A-La2O3, Al substitutional on La complexed with a vacancy on the La sublattice, charge state -3 by r²SCAN (remark: such values missed their lab check) → initial-state O 1s core-level shift ΔE_B with respect to the perfect crystal for the atom at 4.3 Å from the defect centre -0.64 eV, initial-state O 1s core-level shift ΔE_B with respect to the perfect crystal for the atom at 4.4 Å from the defect centre -0.59 eV, initial-state O 1s core-level shift ΔE_B with respect to the perfect crystal for the atom at 4.6 Å from the defect centre -0.58 eV, initial-state O 1s core-level shift ΔE_B with respect to the perfect crystal for the atom at 4.8 Å from the defect centre -0.22 eV, initial-state O 1s core-level shift ΔE_B with respect to the perfect crystal for the atom at 5.2 Å from the defect centre -0.54 eV
α-quartz GeO2 in P3121, Y on Ge's site next to interstitial H, charge 0 by r²SCAN (remark: such values missed their lab check) → initial-state O 1s core-level shift ΔE_B with respect to the perfect crystal for the atom at 3.9 Å from the defect centre 0.01 eV, Ge 2p binding-energy shift from the defect-free crystal in the initial-state approximation (average of 2 atoms 4.1 Å from the defect center) 0.15 eV, initial-state Ge 2p core-level shift ΔE_B with respect to the perfect crystal for the atom at 4.2 Å from the defect centre -0.47 eV, initial-state O 1s core-level shift ΔE_B with respect to the perfect crystal for the atom at 4.2 Å from the defect centre 0.25 eV
monoclinic HfO2 in P21/c, F on O's site next to Sc on Hf's site, charge 0, on the O site with 3 Hf at 2.04 to 2.14 Å by r²SCAN (remark: such values missed their lab check) → initial-state O 1s core-level shift ΔE_B with respect to the perfect crystal for the atom at 3.3 Å from the defect centre 0.08 eV, initial-state O 1s core-level shift ΔE_B with respect to the perfect crystal for the atom at 3.4 Å from the defect centre 0.04 eV, O 1s binding-energy shift from the defect-free crystal in the initial-state approximation (average of 3 atoms 3.6 Å from the defect center) 0.07 eV, initial-state O 1s core-level shift ΔE_B with respect to the perfect crystal for the atom at 4.8 Å from the defect centre 0.17 eV, initial-state O 1s core-level shift ΔE_B with respect to the perfect crystal for the atom at 5.1 Å from the defect centre 0.20 eV
alpha-Al2O3 in R-3c, N substitutional on O complexed with an Y substitutional on Al, charge state +1 by r²SCAN (remark: such values missed their lab check) → oxygen 1s initial-state core-level shift (CLS) in binding energy with respect to the pristine crystal, for the one atom with the lower value among 2 inequivalent types 2.8 Å from the center of the defect 0.03 eV, initial-state O 1s core-level binding energy shift relative to the pristine crystal for an atom 2.8 Å from the defect center (higher value of 2 inequivalent site types at that distance) 0.77 eV, initial-state O 1s core-level shift ΔE_B with respect to the perfect crystal for the atom at 2.9 Å from the defect centre 0.30 eV, initial-state O 1s core-level shift ΔE_B with respect to the perfect crystal for the atom at 3.2 Å from the defect centre 0.29 eV, initial-state O 1s core-level shift ΔE_B with respect to the perfect crystal for the atom at 3.3 Å from the defect centre 0.00 eV, initial-state O 1s core-level shift ΔE_B with respect to the perfect crystal for the atom at 3.4 Å from the defect centre 0.30 eV
ordered Hf0.5Zr0.5O2 in Pc, Ti substitutional on Hf complexed with an Y substitutional on Hf, defect with net charge -1 in the polar orthorhombic polymorph, (001) planes occupied alternately by hafnium and zirconium by r²SCAN (remark: such values missed their lab check) → initial-state O 1s core-level shift ΔE_B with respect to the perfect crystal for the atom at 4.1 Å from the defect centre -0.27 eV, initial-state O 1s core-level shift ΔE_B with respect to the perfect crystal for the atom at 4.3 Å from the defect centre -0.28 eV
HfSiO4 in I41/amd, N substitutional on O complexed with a Ti substitutional on Hf, charge state +1 by r²SCAN (remark: such values missed their lab check) → initial-state O 1s core-level shift ΔE_B with respect to the perfect crystal for the atom at 2.9 Å from the defect centre 0.57 eV, initial-state O 1s core-level shift ΔE_B with respect to the perfect crystal for the atom at 3.1 Å from the defect centre 0.52 eV, initial-state Si 2p core-level shift ΔE_B with respect to the perfect crystal for the atom at 3.1 Å from the defect centre 0.84 eV, initial-state O 1s core-level shift ΔE_B with respect to the perfect crystal for the atom at 3.4 Å from the defect centre 0.23 eV, initial-state O 1s core-level shift ΔE_B with respect to the perfect crystal for the atom at 3.5 Å from the defect centre 0.27 eV, initial-state Si 2p core-level shift ΔE_B with respect to the perfect crystal for the atom at 3.8 Å from the defect centre 0.45 eV
rhombohedral AlLaO3 in R-3c, Sb substitutional on Al, charge state +2 by r²SCAN (remark: such values missed their lab check) → O 1s binding-energy shift from the defect-free crystal in the initial-state approximation (average of 6 atoms 1.9 Å from the defect center) 1.27 eV
β-Ga2O3, C substitutional on O complexed with a Sn substitutional on Ga, charge state -1, O site with 4 Ga neighbours at 1.87–2.07 Å and Ga site with 6 O neighbours at 1.94–2.07 Å by r²SCAN (remark: such values missed their lab check) → initial-state O 1s core-level binding energy shift relative to the pristine crystal for an atom 3.1 Å from the defect center (2nd highest value among 4 inequivalent site types at that distance) -0.51 eV, O 1s binding energy shift from the defect-free crystal in the initial-state approximation, for one atom 3.1 Å from the defect centre (highest value of 4 site types at this distance) 0.01 eV, O 1s binding-energy shift from the defect-free crystal in the initial-state approximation (average of 2 atoms 3.8 Å from the defect center) -0.55 eV, initial-state O 1s core-level shift ΔE_B with respect to the perfect crystal for the atom at 3.9 Å from the defect centre -0.55 eV